Q: What does RPBE give for Al at the Σ17 (410) symmetric tilt grain boundary ([001] tilt axis) in fcc Cu (one solute atom per 0.79 nm²) (remark: the same calculation in r2SCAN missed its lab check)?
A: The solute segregation energy to the lowest-energy site from a substitutional site in bulk Cu (negative if bound) is -0.06 eV.